First-principles data

Compound & Symmetry & System & Method & Result \\
\hline
ordered Ge0.2Si0.8 & I4_1/a & arsenic substitutional on germanium, 1 in 8 & hybrid DFT (HSE06) & calculated energy separation between the highest filled and lowest empty states 0.000 eV \\
ordered ZrI0.5Br2.5 & Amm2 & sulfur substitutional on iodine, 1 in 4 & HSE06+D3(BJ) & calculated energy separation between the highest filled and lowest empty states 0.000 eV \\
ordered PbS0.5Se0.5 & Pm & chlorine substitutional on sulfur (site 2 of 3), 1 in 6 & DFT (PBEsol) & calculated energy separation between the highest filled and lowest empty states 0.000 eV \\
HfS2Se2Sn & C2/m & antimony substitutional on tin (next to 4 S and 2 Se), 1 in 4 & vdW-DF-cx & calculated energy separation between the highest filled and lowest empty states 0.000 eV \\
Au2MgO4 & C2/c & neutral missing gold atom, 28-atom cell & r2SCAN+D4 & calculated energy separation between the highest filled and lowest empty states 0.135 eV \\
Ba2SrIn2As4 & P-1 & neutral As vacancy (3-fold site), 36-atom cell & DFT (PBEsol) & calculated energy separation between the highest filled and lowest empty states 0.000 eV \\
HfMoO10V2 & Pmn2_1 & tin substitutional on vanadium (site 2 of 2), 1 in 4 & hybrid DFT (HSE06) & calculated energy separation between the highest filled and lowest empty states 1.979 eV; total magnetic moment per cell 1 Bohr magnetons; maximum atom-resolved spin moment 0.782 Bohr magnetons \\
ordered Ge0.6Si0.4 & Imm2 & neutral silicon self-interstitial, 30-atom cell & rev-vdW-DF2 & calculated energy separation between the highest filled and lowest empty states 0.000 eV \\